r2SCAN-L gives NaBrF [I4/mmm, #139] (lattice fixed to that of NaClF) a harmonic mean of the directional hole effective masses of 1.012 m_e.